Calculated properties

[r2SCAN] BaAu₂Zn₃ (#191): unscreened free-electron (Drude) plasma energy = 5.41 eV, smallest principal Drude plasma energy ħω_p = 4.23 eV, position of the lowest plasmon resonance = 8.19 eV, −Re(ε)/Im(ε) at a wavelength of 633 nm = 1.2, solar absorptance of an opaque sample = 25 %, visible light transmittance of a 10 nm film = 34 %
[r2SCAN] Au₃Cd₅ (#140): elastic modulus c11 = 147 GPa, elastic modulus c12 = 67.4 GPa, elastic modulus c13 = 54.9 GPa, elastic modulus c33 = 142 GPa, elastic modulus c44 = 12.5 GPa, elastic modulus c66 = 38.9 GPa
[r2SCAN+U] MnCrTeO6 (C2/c): Mn-site Vzz = -4.19 ×10²¹ V/m², quadrupole asymmetry parameter for manganese = 0.51, magnitude of the Mn quadrupole coupling constant = 33.4 MHz, Mn NQR frequency ν_NQR (highest line) = 9.58 MHz, Cr-site Vzz = 1.18 ×10²¹ V/m², quadrupole asymmetry parameter for chromium = 0.58
[r2SCAN] V₅W₂Cr₂ (#2): G-modulus = 74.0 GPa, Young's modulus = 194 GPa, negative ratio of transverse to axial strain = 0.31, crystallographic density Dx = 9.79 g/cm^3, bulk modulus = 168 GPa, elastic anisotropy (universal index) = 0.59
[r2SCAN+rVV10] RbK₂InBr₄ (#10): G-modulus = 7.6 GPa, Young's modulus = 20.1 GPa, negative ratio of transverse to axial strain = 0.32, crystallographic density Dx = 3.42 g/cm^3, bulk modulus = 18.1 GPa, elastic anisotropy (universal index) = 4.4
[r2SCAN] ordered Ba₀.₅Sr₀.₅AlSi (#164): average Bader volume of Ba = 29.4 Å3, average Bader volume of Sr = 20.6 Å3, average Bader volume of Al = 15.2 Å3, average Bader volume of Si = 39.0 Å3
[r2SCAN] Cs₃TcF₇ (#127): local magnetic moment on Tc = 1.72 Bohr magnetons
[r2SCAN] Sc₄Ni₂Pt (#166): heat of formation = -0.63 eV per atom